Relaxed structures from a DFT study of a Si vacancy near the interface of Al2O3 on 4H-SiC(0001)

They can include metastable forms and reference structures, such as a clean host or a free molecule. Learned potentials proposed many of the starting structures, and made any amorphous part.

A periodic cell (Al50C75H4O81Si74, net moment 2 μB), relaxed in r2SCAN:
284
Lattice="11.0974 0 0 -0.4268 11.0892 0 0.2194 0.2714 24.2736" pbc="T T T"
C 8.172 0.768 0.119
C 10.327 3.057 0.217
C 7.315 3.717 0.196
C 4.278 4.415 0.171
C 6.48 6.627 0.225
C 0.429 8.183 0.225
C 5.577 9.596 0.189
C 0.05 0.068 0.302
C 5.166 1.479 0.293
C 3.422 7.491 0.285
C 8.665 8.886 0.278
C 2.581 10.453 0.305
C 2.213 2.319 0.394
C 1.29 5.217 0.385
C 9.455 5.953 0.427
Si 6.479 0.235 0.801
Si 8.607 2.493 0.781
Si 5.607 3.233 0.808
Si 4.734 6.165 0.759
Si 6.875 8.367 0.812
Si 0.457 1.821 0.89
Si 7.725 5.415 0.895
Si 1.701 6.993 0.888
Si 3.919 9.178 0.922
Si 0.864 9.875 0.897
Si 8.991 10.657 0.861
Si 3.49 1.052 0.992
Si 2.641 4.046 1.018
Si 9.902 7.672 1.002
Si 10.704 4.717 1.053
C 6.467 0.265 2.72
C 8.606 2.493 2.712
C 5.607 3.21 2.702
C 4.734 6.198 2.692
C 6.879 8.396 2.747
C 3.475 1.046 2.837
C 0.494 1.792 2.785
C 7.736 5.43 2.785
C 1.755 6.949 2.803
C 3.888 9.172 2.804
C 0.902 9.911 2.789
C 9.011 10.64 2.761
C 2.633 4.031 2.875
C 10.722 4.72 2.883
C 9.864 7.676 2.859
Si 6.903 1.995 3.347
Si 6 4.937 3.328
Si 1.757 0.548 3.424
Si 9.871 1.278 3.394
Si 3.933 2.785 3.439
Si 9.004 4.201 3.429
Si 8.136 7.156 3.423
Si 5.155 7.881 3.412
Si 2.174 8.681 3.427
Si 10.285 9.415 3.425
Si 7.302 10.125 3.384
Si 4.344 10.89 3.418
Si 0.924 3.504 3.467
Si 3.086 5.77 3.466
Si 0.058 6.457 3.469
C 1.78 0.569 5.311
C 9.89 1.271 5.296
C 6.919 2.013 5.254
C 3.995 2.848 5.318
C 0.962 3.533 5.342
C 9.036 4.2 5.311
C 0.057 6.458 5.342
C 8.082 7.107 5.312
C 2.165 8.7 5.316
C 10.275 9.407 5.312
C 7.275 10.106 5.284
C 4.33 10.9 5.302
C 3.192 5.85 5.403
C 5.064 7.789 5.377
Si 6.458 0.296 5.913
Si 3.506 1.082 5.926
Si 0.503 1.792 5.94
Si 8.607 2.489 5.924
Si 5.771 3.371 5.904
Si 9.83 7.665 5.935
Si 6.818 8.363 5.938
Si 3.868 9.177 5.942
Si 0.893 9.926 5.938
Si 8.995 10.633 5.922
Si 2.693 4.063 5.952
Si 10.734 4.734 5.952
Si 7.682 5.33 5.964
Si 1.759 6.987 5.964
C 4.445 6.519 6.082
C 4.696 6.284 7.627
C 6.444 0.314 7.796
C 3.468 1.07 7.804
C 0.483 1.79 7.822
C 8.575 2.522 7.817
C 5.626 3.303 7.798
C 2.616 4.022 7.824
C 10.713 4.743 7.831
C 7.728 5.485 7.828
C 1.739 6.972 7.838
C 9.848 7.71 7.807
C 6.858 8.447 7.81
C 3.873 9.204 7.827
C 0.898 9.922 7.819
C 8.998 10.663 7.806
Si 8.138 0.798 8.442
Si 5.177 1.569 8.413
Si 2.195 2.297 8.445
Si 10.284 3.01 8.444
Si 4.329 4.542 8.379
Si 6.423 6.719 8.399
Si 3.444 7.481 8.444
Si 8.564 8.938 8.441
Si 10.714 11.147 8.438
Si 7.316 3.783 8.475
Si 1.323 5.241 8.462
Si 9.432 5.995 8.451
Si 0.456 8.196 8.456
Si 5.585 9.682 8.458
Si 2.6 10.441 8.454
C 8.114 0.796 10.337
C 5.173 1.576 10.289
C 10.268 3 10.325
C 4.329 4.527 10.293
C 9.448 6.015 10.322
C 6.436 6.717 10.3
C 3.445 7.464 10.346
C 8.562 8.949 10.318
C 10.718 11.135 10.323
C 2.197 2.302 10.354
C 7.323 3.807 10.381
C 1.319 5.224 10.366
C 0.469 8.183 10.35
C 5.576 9.678 10.361
C 2.6 10.447 10.358
Si 0.475 1.779 10.908
Si 8.553 2.514 10.906
Si 5.616 3.293 10.909
Si 2.627 4.029 10.93
Si 10.68 4.742 10.95
Si 4.751 6.242 10.936
Si 8.988 10.668 10.912
Si 6.399 0.317 10.977
Si 3.485 1.088 10.956
Si 7.767 5.56 11.023
Si 1.741 6.939 10.965
Si 9.845 7.736 10.967
Si 6.856 8.435 10.98
Si 3.869 9.187 10.954
Si 0.898 9.902 10.957
H 0.513 1.73 12.383
H 4.726 6.205 12.428
O 10.567 4.683 12.534
O 9.064 10.744 12.547
O 6.177 0.378 12.612
O 3.629 1.175 12.635
O 8.435 2.447 12.568
O 5.6 3.219 12.584
O 2.788 4.044 12.613
O 1.825 6.89 12.63
O 9.732 7.911 12.621
O 6.887 8.295 12.58
O 3.754 9.275 12.607
O 0.882 9.703 12.603
O 7.964 5.737 12.652
Al 4.244 10.845 13.474
Al 4.018 2.926 13.551
Al 8.088 7.441 13.55
Al 6.896 2.366 13.744
Al 9.357 4.106 13.671
Al 1.998 8.5 13.678
Al 10.149 9.447 13.696
Al 9.558 1.057 13.755
Al 2.549 5.44 13.925
O 10.327 2.629 14.14
O 10.471 11.132 14.417
O 7.956 1.038 14.61
O 5.138 1.968 14.631
O 7.731 3.781 14.582
O 8.673 8.927 14.616
O 2.709 10.152 14.598
O 3.929 4.41 14.727
O 2.87 7.1 14.727
O 0.459 8.771 14.776
O 2.03 1.691 14.883
Al 1.088 11.066 14.871
O 1.262 4.565 14.954
Al 0.706 2.815 15.061
O 9.757 5.239 15.052
O 5.147 10.477 15.132
O 7.611 6.83 15.235
Al 7.933 5.146 15.725
Al 6.683 11.188 15.783
Al 0.132 5.504 15.977
Al 3.818 9.626 16.063
Al 4.735 1.39 16.24
Al 8.137 8.39 16.221
Al 4.437 4.407 16.414
Al 2.835 7.174 16.486
O 10.955 2.399 16.637
O 0.969 6.901 16.627
Al 0.365 8.628 16.604
O 0.582 10.685 16.618
O 6.228 4.392 16.755
O 4.529 8.013 16.82
O 2.307 8.893 16.849
O 6.393 1.391 16.893
O 7.356 10.018 16.904
O 3.465 11.133 17.021
O 4.046 2.787 17.131
O 9.696 8.467 17.15
O 8.878 5.067 17.316
O 3.249 5.545 17.265
Al 0.229 0.95 17.563
O 0.34 4.713 17.634
Al 6.846 2.955 17.69
O 7.286 7.447 17.716
Al 10.032 3.577 17.754
Al 1.918 10.451 17.856
O 8.525 2.627 18.088
Al 5.622 7.78 18.203
O 1.84 1.109 18.381
Al 1.874 5.176 18.413
Al 8.637 6.477 18.36
O 9.653 11.227 18.544
Al 3.279 2.121 18.576
O 0.575 9.072 18.622
Al 7.116 10.31 18.689
O 5.537 9.479 18.895
Al 9.893 9.075 18.981
O 10.628 2.623 19.238
O 2.377 3.563 19.201
Al 9.146 1.464 19.403
O 6.155 3.459 19.355
O 9.821 7.237 19.419
O 2.69 10.002 19.352
O 4.598 1.186 19.474
O 5.354 6.459 19.514
O 7.365 0.81 19.555
O 8.181 9.296 19.615
O 1.69 6.441 19.682
Al 4.303 10.468 19.681
O 8.131 5.504 19.764
Al 1.775 8.425 19.838
Al 6.47 5.114 19.942
Al 1.014 2.834 20.113
Al 5.917 2.044 20.452
O 3.374 8.131 20.614
Al 9.435 6.281 20.922
O 1.516 1.363 21.049
O 10.198 9.695 20.956
Al 4.422 6.89 21.059
O 9.617 1.156 21.203
O 0.69 4.178 21.191
Al 1.511 5.813 21.43
Al 8.512 9.176 21.414
O 4.509 10.325 21.445
Al 11.155 0.255 21.494
O 1.36 9.094 21.528
O 4.417 2.552 21.604
O 3.424 5.467 21.6
O 11.025 6.841 21.738
O 8.279 7.386 21.71
O 7.206 2.332 21.786
O 6.448 5.138 21.78
O 5.724 7.87 21.861
O 9.259 4.682 22.009
O 7.264 10.35 21.971
Al 2.982 1.435 22.138
Al 3.019 9.33 22.053
Al 8.259 0.933 22.38
Al 7.666 3.948 22.507
Al -0.007 8.516 22.543
Al 5.749 9.588 22.496
Al 3.933 4.059 22.618
Al 6.883 6.775 22.571
Al 10.854 4.197 22.736
O 0.382 0.332 23.149
O 3.508 8.037 23.134
O 9.357 9.126 23.131
O 2.754 10.954 23.051
O 2.604 2.812 23.19
O 1.238 5.255 23.226
H 5.349 1.713 23.474
H 9.731 6.28 23.614

A periodic cell (Al50C75H4O81Si74, charge -1, net moment 3 μB), relaxed in r2SCAN:
284
Lattice="11.0974 0 0 -0.4268 11.0892 0 0.2194 0.2714 24.2736" pbc="T T T"
C 8.178 0.803 0.122
C 10.322 3.083 0.234
C 7.306 3.751 0.23
C 4.277 4.449 0.194
C 6.483 6.663 0.235
C 0.446 8.194 0.236
C 8.689 8.915 0.246
C 5.587 9.637 0.174
C 0.062 0.093 0.292
C 5.172 1.53 0.325
C 3.429 7.517 0.287
C 2.591 10.474 0.285
C 2.211 2.343 0.392
C 1.288 5.237 0.4
C 9.445 5.976 0.454
Si 6.482 0.273 0.806
Si 8.601 2.524 0.804
Si 4.74 6.207 0.793
Si 6.896 8.412 0.791
Si 0.457 1.842 0.897
Si 5.6 3.283 0.871
Si 7.71 5.452 0.938
Si 1.718 7.009 0.904
Si 3.929 9.213 0.908
Si 0.879 9.896 0.893
Si 9.004 10.685 0.853
Si 3.489 1.072 0.986
Si 2.639 4.064 1.032
Si 9.91 7.697 1.006
Si 10.698 4.741 1.073
C 6.468 0.311 2.718
C 8.595 2.529 2.734
C 4.742 6.256 2.724
C 6.928 8.462 2.692
C 9.032 10.677 2.749
C 3.466 1.068 2.826
C 0.493 1.81 2.788
C 5.593 3.291 2.782
C 7.701 5.476 2.83
C 1.773 6.959 2.816
C 3.891 9.225 2.768
C 0.916 9.922 2.782
C 2.623 4.045 2.882
C 10.709 4.743 2.9
C 9.885 7.702 2.856
Si 1.756 0.555 3.423
Si 9.868 1.308 3.399
Si 6.884 2.039 3.373
Si 8.978 4.243 3.449
Si 8.15 7.216 3.425
Si 5.207 7.986 3.434
Si 2.205 8.695 3.429
Si 10.3 9.44 3.424
Si 7.32 10.174 3.367
Si 4.342 10.919 3.407
Si 3.905 2.788 3.453
Si 0.91 3.518 3.476
Si 5.967 5.037 3.453
Si 3.106 5.775 3.481
Si 0.073 6.478 3.478
C 1.754 0.541 5.311
C 9.865 1.3 5.3
C 6.873 2.041 5.281
C 3.887 2.753 5.333
C 0.903 3.509 5.348
C 8.96 4.256 5.33
C 0.101 6.456 5.348
C 8.151 7.211 5.307
C 2.206 8.677 5.312
C 10.296 9.43 5.309
C 7.306 10.177 5.26
C 4.331 10.911 5.286
C 5.849 5.074 5.398
C 3.228 5.729 5.418
Si 6.454 0.299 5.903
Si 3.467 1.017 5.928
Si 0.476 1.772 5.94
Si 8.569 2.521 5.93
Si 5.586 3.26 5.94
Si 7.661 5.514 5.94
Si 9.867 7.698 5.93
Si 6.774 8.443 5.863
Si 3.992 9.131 5.881
Si 0.918 9.896 5.932
Si 9 10.649 5.915
Si 2.626 3.991 5.96
Si 10.703 4.742 5.952
Si 1.833 6.952 5.961
C 4.644 5.816 6.094
C 4.729 6.141 7.636
C 6.443 0.277 7.796
C 3.462 1.018 7.814
C 0.474 1.757 7.826
C 8.567 2.504 7.821
C 5.606 3.237 7.821
C 2.605 3.97 7.839
C 10.709 4.721 7.833
C 7.73 5.471 7.811
C 1.757 6.931 7.835
C 9.864 7.691 7.807
C 6.86 8.415 7.792
C 3.89 9.152 7.812
C 0.905 9.887 7.818
C 8.998 10.642 7.803
Si 8.133 0.77 8.436
Si 5.173 1.51 8.428
Si 10.278 2.986 8.441
Si 4.319 4.46 8.431
Si 9.431 5.975 8.443
Si 6.429 6.685 8.388
Si 3.48 7.413 8.389
Si 0.473 8.161 8.448
Si 8.561 8.908 8.421
Si 5.591 9.634 8.442
Si 2.613 10.38 8.441
Si 10.715 11.11 8.432
Si 2.186 2.245 8.453
Si 7.306 3.76 8.454
Si 1.325 5.204 8.459
C 8.112 0.765 10.338
C 5.171 1.529 10.304
C 10.265 2.971 10.327
C 4.322 4.467 10.333
C 9.448 5.986 10.317
C 6.44 6.68 10.301
C 3.465 7.409 10.312
C 0.481 8.145 10.348
C 8.566 8.919 10.311
C 10.719 11.098 10.32
C 2.192 2.256 10.367
C 7.316 3.779 10.372
C 1.322 5.185 10.366
C 5.579 9.638 10.358
C 2.604 10.402 10.359
Si 0.467 1.741 10.907
Si 8.547 2.486 10.899
Si 5.616 3.247 10.918
Si 2.618 3.983 10.945
Si 10.682 4.714 10.945
Si 4.757 6.197 10.934
Si 1.757 6.9 10.947
Si 3.874 9.136 10.936
Si 0.902 9.866 10.949
Si 8.987 10.635 10.905
Si 6.398 0.271 10.979
Si 3.483 1.041 10.963
Si 7.771 5.528 11.018
Si 9.851 7.708 10.958
Si 6.861 8.399 10.973
H 0.491 1.69 12.383
H 4.725 6.178 12.427
O 10.579 4.666 12.532
O 9.064 10.723 12.544
O 6.173 0.315 12.613
O 3.632 1.135 12.646
O 8.427 2.431 12.566
O 5.606 3.182 12.596
O 2.773 4.003 12.631
O 1.848 6.861 12.618
O 9.739 7.886 12.617
O 6.897 8.258 12.576
O 3.738 9.219 12.6
O 0.878 9.678 12.6
O 7.985 5.693 12.656
Al 8.103 7.421 13.547
Al 4.242 10.795 13.463
Al 4.014 2.897 13.559
Al 9.556 1.049 13.741
Al 9.349 4.113 13.659
Al 2.011 8.481 13.66
Al 10.156 9.434 13.683
Al 6.9 2.367 13.758
Al 2.552 5.425 13.917
O 10.317 2.625 14.136
O 10.473 11.125 14.407
O 7.955 1.03 14.608
O 5.144 1.966 14.649
O 7.734 3.776 14.594
O 8.685 8.91 14.612
O 2.716 10.137 14.592
O 3.931 4.399 14.728
O 2.871 7.086 14.726
O 0.467 8.763 14.773
O 2.027 1.683 14.877
Al 1.09 11.053 14.857
Al 0.701 2.81 15.049
O 1.262 4.559 14.955
O 9.758 5.236 15.051
O 5.151 10.454 15.129
O 7.612 6.822 15.234
Al 7.938 5.143 15.732
Al 6.676 11.182 15.778
Al 0.136 5.501 15.974
Al 3.822 9.619 16.063
Al 8.139 8.387 16.218
Al 4.731 1.392 16.252
Al 4.435 4.405 16.415
Al 2.837 7.17 16.484
O 10.955 2.407 16.633
O 0.971 6.899 16.628
Al 0.366 8.625 16.602
O 0.583 10.68 16.608
O 6.226 4.388 16.759
O 4.53 8.006 16.822
O 2.311 8.89 16.848
O 6.39 1.383 16.899
O 7.36 10.017 16.897
O 3.467 11.127 17.017
O 4.041 2.788 17.141
O 9.696 8.462 17.153
O 8.882 5.082 17.321
O 3.248 5.544 17.267
Al 0.229 0.95 17.544
O 0.341 4.718 17.634
Al 6.838 2.952 17.7
O 7.283 7.449 17.714
Al 10.03 3.586 17.751
Al 1.917 10.452 17.852
O 8.521 2.638 18.079
Al 5.622 7.787 18.211
O 1.838 1.111 18.362
Al 1.87 5.188 18.415
Al 8.645 6.497 18.366
O 9.644 11.245 18.523
Al 3.265 2.131 18.587
O 0.581 9.076 18.612
Al 7.117 10.321 18.683
O 5.533 9.495 18.882
Al 9.9 9.097 18.991
O 10.617 2.647 19.239
O 2.364 3.574 19.205
Al 9.143 1.477 19.398
O 6.156 3.474 19.364
O 9.826 7.252 19.431
O 2.687 10.019 19.356
O 7.366 0.822 19.549
O 4.593 1.203 19.479
O 5.354 6.474 19.527
O 8.174 9.298 19.606
O 1.69 6.45 19.688
Al 4.303 10.482 19.68
O 8.132 5.525 19.77
Al 1.776 8.435 19.841
Al 6.472 5.131 19.956
Al 0.995 2.864 20.12
Al 5.903 2.069 20.471
O 3.379 8.149 20.609
Al 9.432 6.297 20.934
O 10.203 9.746 20.892
O 1.511 1.392 21.029
Al 4.423 6.914 21.084
O 9.616 1.185 21.198
O 0.677 4.2 21.202
Al 1.514 5.825 21.443
Al 8.538 9.201 21.406
O 4.528 10.335 21.438
Al 11.154 0.279 21.489
O 1.358 9.092 21.533
O 4.415 2.58 21.607
O 3.422 5.484 21.61
O 11.026 6.848 21.746
O 8.288 7.412 21.724
O 7.201 2.354 21.796
O 6.449 5.162 21.792
O 5.735 7.895 21.862
O 9.249 4.704 22.027
O 7.29 10.372 21.969
Al 2.966 1.468 22.131
Al 3.024 9.352 22.055
Al 8.266 0.961 22.387
Al 7.655 3.97 22.54
Al 5.77 9.617 22.492
Al 3.938 4.084 22.64
Al 6.889 6.802 22.587
Al 0.027 8.497 22.577
Al 10.846 4.222 22.756
O 2.743 10.984 23.009
O 0.4 0.401 23.139
O 3.51 8.039 23.125
O 9.417 9.166 23.098
O 2.599 2.845 23.186
O 1.233 5.277 23.238
H 5.364 1.809 23.505
H 9.691 6.286 23.638

A periodic cell (Al50C75H4O81Si74, charge +1, net moment 1 μB), relaxed in r2SCAN:
284
Lattice="11.0974 0 0 -0.4268 11.0892 0 0.2194 0.2714 24.2736" pbc="T T T"
C 8.175 0.805 0.119
C 10.32 3.086 0.228
C 7.304 3.755 0.223
C 4.275 4.458 0.202
C 6.476 6.667 0.232
C 0.436 8.206 0.219
C 5.581 9.642 0.177
C 0.058 0.097 0.293
C 5.168 1.538 0.327
C 3.423 7.528 0.301
C 8.677 8.921 0.261
C 2.584 10.49 0.287
C 2.211 2.351 0.388
C 1.283 5.242 0.39
C 9.441 5.981 0.447
Si 6.481 0.284 0.793
Si 8.6 2.529 0.791
Si 4.735 6.21 0.772
Si 6.888 8.414 0.771
Si 8.999 10.693 0.847
Si 0.455 1.848 0.884
Si 5.601 3.291 0.864
Si 7.71 5.452 0.922
Si 1.701 7.015 0.886
Si 3.922 9.224 0.896
Si 0.871 9.9 0.882
Si 3.485 1.086 0.985
Si 2.631 4.072 1.023
Si 9.91 7.701 0.99
Si 10.694 4.743 1.06
C 6.467 0.32 2.719
C 8.594 2.533 2.728
C 6.92 8.466 2.712
C 3.467 1.07 2.829
C 0.493 1.813 2.782
C 5.591 3.3 2.781
C 7.699 5.478 2.823
C 4.74 6.27 2.752
C 1.764 6.96 2.81
C 9.88 7.706 2.849
C 3.892 9.23 2.788
C 0.918 9.925 2.779
C 9.03 10.68 2.751
C 2.621 4.048 2.877
C 10.706 4.745 2.892
Si 5.206 8.004 3.304
Si 1.752 0.561 3.417
Si 9.868 1.317 3.392
Si 6.886 2.053 3.368
Si 3.903 2.795 3.449
Si 8.979 4.244 3.44
Si 8.157 7.207 3.402
Si 2.188 8.69 3.408
Si 10.3 9.443 3.412
Si 7.324 10.197 3.36
Si 4.346 10.94 3.403
Si 0.906 3.521 3.469
Si 5.972 5.033 3.456
Si 3.086 5.77 3.482
Si 0.064 6.476 3.467
C 1.755 0.544 5.307
C 9.863 1.309 5.293
C 6.871 2.055 5.277
C 3.886 2.757 5.329
C 0.899 3.514 5.343
C 8.955 4.266 5.324
C 0.084 6.462 5.34
C 8.113 7.217 5.291
C 2.236 8.662 5.299
C 10.305 9.43 5.3
C 7.306 10.19 5.258
C 4.341 10.917 5.287
C 5.839 5.085 5.398
C 3.218 5.726 5.417
Si 6.462 0.332 5.917
Si 3.456 1.039 5.936
Si 0.474 1.78 5.943
Si 8.568 2.531 5.934
Si 5.579 3.267 5.947
Si 7.649 5.502 5.947
Si 9.87 7.705 5.93
Si 6.884 8.491 5.891
Si 3.907 9.223 5.915
Si 0.918 9.907 5.934
Si 9.022 10.67 5.918
Si 2.619 3.987 5.967
Si 10.697 4.741 5.954
Si 1.82 6.936 5.968
C 4.632 5.819 6.103
C 4.718 6.134 7.637
C 6.443 0.285 7.794
C 3.46 1.018 7.811
C 0.471 1.757 7.822
C 8.565 2.509 7.818
C 5.602 3.241 7.82
C 2.599 3.968 7.838
C 10.704 4.722 7.829
C 7.724 5.472 7.808
C 1.749 6.929 7.83
C 9.853 7.691 7.796
C 6.831 8.416 7.759
C 3.907 9.138 7.782
C 0.907 9.882 7.808
C 8.998 10.645 7.795
Si 8.136 0.779 8.443
Si 5.171 1.518 8.437
Si 10.275 2.987 8.447
Si 4.31 4.451 8.444
Si 9.426 5.971 8.447
Si 6.416 6.671 8.39
Si 3.471 7.396 8.395
Si 8.567 8.915 8.419
Si 5.592 9.654 8.45
Si 2.604 10.389 8.443
Si 10.716 11.114 8.437
Si 2.18 2.246 8.462
Si 7.301 3.759 8.465
Si 1.317 5.198 8.468
Si 0.466 8.158 8.451
C 8.111 0.767 10.333
C 5.169 1.53 10.301
C 10.263 2.969 10.325
C 4.316 4.466 10.335
C 9.441 5.985 10.311
C 6.432 6.686 10.285
C 3.459 7.41 10.302
C 0.472 8.141 10.337
C 8.554 8.918 10.293
C 5.575 9.639 10.34
C 2.607 10.393 10.341
C 10.718 11.094 10.315
C 2.19 2.252 10.366
C 7.311 3.78 10.374
C 1.316 5.182 10.366
Si 0.464 1.738 10.912
Si 8.545 2.488 10.908
Si 5.612 3.246 10.932
Si 10.674 4.713 10.949
Si 4.752 6.198 10.933
Si 3.873 9.133 10.937
Si 0.9 9.858 10.947
Si 8.984 10.636 10.906
Si 6.398 0.272 10.978
Si 3.484 1.037 10.964
Si 2.613 3.98 10.956
Si 7.762 5.533 11.018
Si 1.749 6.898 10.95
Si 9.842 7.704 10.955
Si 6.853 8.4 10.968
H 0.491 1.686 12.385
H 4.73 6.193 12.423
O 10.559 4.668 12.531
O 9.062 10.719 12.538
O 6.173 0.303 12.603
O 3.629 1.117 12.638
O 8.427 2.425 12.566
O 5.596 3.173 12.6
O 2.766 3.995 12.633
O 7.955 5.722 12.643
O 1.845 6.861 12.611
O 9.729 7.892 12.604
O 6.887 8.274 12.565
O 3.751 9.217 12.588
O 0.889 9.666 12.588
Al 8.086 7.428 13.546
Al 4.249 10.784 13.469
Al 3.995 2.876 13.577
Al 9.561 1.036 13.749
Al 9.363 4.093 13.682
Al 2.002 8.468 13.67
Al 10.16 9.424 13.69
Al 6.899 2.365 13.767
Al 2.555 5.412 13.933
O 10.33 2.61 14.136
O 10.493 11.116 14.391
O 7.957 1.024 14.604
O 5.145 1.944 14.643
O 7.738 3.774 14.587
O 8.68 8.912 14.604
O 2.717 10.128 14.582
O 3.931 4.385 14.729
O 2.87 7.076 14.722
O 0.461 8.736 14.763
O 2.051 1.697 14.855
Al 1.108 11.068 14.855
O 1.26 4.556 14.955
Al 0.711 2.808 15.055
O 9.76 5.228 15.056
O 5.158 10.436 15.121
O 7.612 6.821 15.231
Al 7.932 5.14 15.732
Al 6.681 11.17 15.774
Al 0.136 5.498 15.979
Al 3.827 9.61 16.059
Al 8.145 8.383 16.215
Al 4.74 1.386 16.255
Al 4.442 4.4 16.416
Al 2.841 7.163 16.483
O 10.968 2.393 16.633
O 0.978 6.89 16.635
Al 0.374 8.617 16.593
O 0.595 10.683 16.598
O 6.235 4.382 16.75
O 4.533 8.002 16.817
O 2.311 8.884 16.837
O 6.4 1.374 16.896
O 7.367 10.012 16.899
O 3.475 11.119 17.012
O 4.05 2.782 17.139
O 9.705 8.465 17.142
O 8.879 5.064 17.322
O 3.255 5.538 17.264
Al 0.24 0.941 17.553
O 0.341 4.708 17.634
Al 6.853 2.946 17.688
Al 10.037 3.572 17.749
O 7.296 7.444 17.713
Al 1.925 10.444 17.846
O 8.533 2.617 18.075
Al 5.632 7.782 18.195
O 1.849 1.099 18.372
Al 1.873 5.182 18.407
Al 8.647 6.479 18.362
O 9.664 11.226 18.541
Al 3.272 2.128 18.583
O 0.582 9.081 18.615
Al 7.121 10.317 18.681
O 5.545 9.483 18.888
Al 9.899 9.085 18.968
O 10.627 2.631 19.241
O 2.373 3.57 19.204
O 2.707 9.99 19.337
Al 9.155 1.465 19.397
O 6.169 3.464 19.355
O 9.825 7.249 19.422
O 4.596 1.198 19.481
O 5.362 6.464 19.511
O 7.368 0.817 19.56
O 8.188 9.307 19.611
O 1.695 6.446 19.68
Al 4.311 10.48 19.665
O 8.138 5.517 19.776
Al 1.78 8.432 19.833
Al 6.479 5.119 19.942
Al 1.008 2.854 20.116
Al 5.926 2.053 20.452
O 3.366 8.129 20.633
Al 9.438 6.299 20.926
O 1.527 1.383 21.042
Al 4.432 6.895 21.046
O 10.207 9.705 20.955
O 9.627 1.163 21.201
O 0.685 4.195 21.198
Al 1.515 5.827 21.428
Al 8.52 9.195 21.404
O 4.513 10.336 21.432
Al 11.169 0.266 21.486
O 1.367 9.127 21.524
O 4.434 2.575 21.613
O 3.429 5.484 21.612
O 11.031 6.859 21.739
O 8.286 7.407 21.724
O 7.212 2.35 21.796
O 6.443 5.153 21.788
O 5.723 7.885 21.861
O 9.253 4.706 22.03
Al 3.028 9.346 22.044
O 7.274 10.367 21.974
Al 2.992 1.464 22.127
Al 8.268 0.953 22.373
Al 7.66 3.967 22.523
Al 0 8.537 22.525
Al 5.753 9.609 22.478
Al 3.951 4.084 22.626
Al 6.884 6.792 22.57
Al 10.85 4.219 22.74
O 2.771 10.983 23.042
O 0.405 0.37 23.143
O 9.374 9.161 23.124
O 2.618 2.841 23.189
O 1.232 5.274 23.234
O 3.52 8.075 23.153
H 5.363 1.82 23.506
H 9.693 6.29 23.631
